With PBEsol, we obtain for Ta₃Mo₅ (Imm2) an average volume per atom of 16.1 Å³/atom.
With HSE06+D3, we obtain for ordered Ga₀.₆₂₅Al₀.₃₇₅Se₀.₆₂₅S₀.₃₇₅ (P3m1) (uniaxially strained by +1.5% along [11̄00]) a calculated E_g of 1.83 eV.
Calculations on carbon diselenide (P4₂/mnm) (shear strain of +2.25% between the [110] and [001] directions) with r2SCAN+D3(BJ) yield an electron effective mass of 1.13 m0.
Calculations on CuAlSeS (P-4) with PBEsol yield an average volume per atom of 19.6 Å³/atom.